Simulation summary

* MoS (molybdenum monosulfide) [P6_3/m]: r2SCAN+D4 mass per unit volume 5.18 g cm⁻³, density of states at the Fermi level 0.445 per eV per atom
* Ho2Ge2O7 [C2/m], (132) surface: r²SCAN E_surf 1.2 J/m2